Simulation summary

HSE predicts that Hg<sub>2</sub>Ag<sub>3</sub>CuSi<sub>2</sub>Se<sub>4</sub>Te<sub>4</sub> in C2 (remark: doubtful: it includes the strain energy of another functional's geometry) has an alloy formation enthalpy from the Aem2 parent compounds Cu<sub>2</sub>HgSiSe<sub>2</sub>Te<sub>2</sub> and Ag<sub>2</sub>HgSiSe<sub>2</sub>Te<sub>2</sub> of -4.843 meV per atom.